Calculated properties

compound, case, theory, remark, isotropic ¹⁷⁷Hf hyperfine coupling a [MHz], axial ¹⁷⁷Hf hyperfine coupling b (A∥ = a + 2b) [MHz]
m-HfO2, "La–Nb defect pair (LaHf–NbHf), charge +1, spin 1/2, about C1 symmetry, nucleus: Hf with 7 O at 2.03 to 2.28 Å, 2.21 Å from the atom with the most spin", DD-PBE0 on HSE06 geometries, the isotropic part lacks core polarization, 2.20, 2.85